Simulation summary

Q: What does r2SCAN+rVV10//rev-vdW-DF2 give for an adlayer of RhCp on Rh(100) (1.16 nm² cell) (remark: not checked against measurements; at best metastable in rev-vdW-DF2)?
A: The mean formation energy per adsorbate (5.2 per nm², against Rh(s), CH4(g) and H2(g)) is 5.73 eV.

Task: estimate the r2SCAN+rVV10//rev-vdW-DF2 result for an adlayer of CH3CH(CH2)CH3 on Al/Cu-terminated η2-CuAl(001) (axes b < c < a) (1.23 nm² cell) (remark: not checked against measurements; the surface itself rearranges; a forced packing, past saturation).
Answer: mean formation energy per adsorbate (6.5 per nm², against CH4(g) and H2(g)) 3.28 eV

Q: What does RPBE//rev-vdW-DF2 give for an adlayer of HCOO on Ir(100) (1.19 nm² cell)?
A: The mean formation energy per adsorbate (8.4 per nm², against H2O(g), CH4(g) and H2(g)) is 2.46 eV and the mean formation energy per adsorbate (10.1 per nm², against H2O(g), CH4(g) and H2(g)) is 3.09 eV.

Q: What does r2SCAN+rVV10//rev-vdW-DF2 give for N(CH3)2 adlayer on Al-terminated NiAl(100) (1.0 nm² cell) (remark: not checked against measurements)?
A: The mean formation energy per adsorbate (1.0 per nm², against CH4(g), NH3(g) and H2(g)) is 0.53 eV, the mean formation energy per adsorbate (2.0 per nm², against CH4(g), NH3(g) and H2(g)) is 0.57 eV, the mean formation energy per adsorbate (3.0 per nm², against CH4(g), NH3(g) and H2(g)) is 0.62 eV, the mean formation energy per adsorbate (4.0 per nm², against CH4(g), NH3(g) and H2(g)) is 0.70 eV, the mean formation energy per adsorbate (5.0 per nm², against CH4(g), NH3(g) and H2(g)) is 0.82 eV and the mean formation energy per adsorbate (6.0 per nm², against CH4(g), NH3(g) and H2(g)) is 1.30 eV.

Q: What does r2SCAN+rVV10//rev-vdW-DF2 give for NH2 adlayer on Al-terminated Ni2Al3(10-11) (1.21 nm² cell) (remark: not checked against measurements; the surface itself rearranges)?
A: The mean formation energy per adsorbate (10.8 per nm², against NH3(g) and H2(g)) is -1.03 eV, the mean formation energy per adsorbate (11.6 per nm², against NH3(g) and H2(g)) is -0.94 eV and the mean formation energy per adsorbate (13.2 per nm², against NH3(g) and H2(g)) is -0.78 eV.

Q: What does rev-vdW-DF2 give for an adlayer of Cp on Al/Cu-terminated θ-CuAl2(101) (1.88 nm² cell) (remark: not checked against measurements; lies above a mixture of thinner and denser layers in rev-vdW-DF2)?
A: The mean formation energy per adsorbate (2.7 per nm², against CH4(g) and H2(g)) is 5.39 eV.

Task: estimate the RPBE//rev-vdW-DF2 result for a layer of adsorbed CH on Al-terminated D0₂₃-ZrAl3(110) (1.47 nm² cell) (remark: not checked against measurements; the surface itself rearranges; at best metastable in rev-vdW-DF2).
Answer: mean formation energy per adsorbate (12.2 per nm², against CH4(g) and H2(g)) 2.25 eV